Within r²SCAN, Ag2AlBTeSe3 (P1) is found to have an effective mass of electrons of 0.17 mₑ.
Within r²SCAN, V3Co4Zn (R-3m) (remark: without LO-TO splitting) is found to have a maximum zone-center phonon frequency (no LO-TO splitting) of 288 1/cm.
Within B3PW91, Al2WO6 (P-31m) is found to have a computed energy band gap of 4.12 eV.
Within r²SCAN, MgAl2B6 (P6/mmm) is found to have a phonon-limited basal-plane resistivity at room temperature of 3.376 μΩ-cm, a phonon-limited electrical resistivity ρc at room temperature of 2.126 μΩ-cm, a dimensionless electron–phonon coupling λel-ph of 0.255 and an electron MFP at room temperature of 49.80 nm.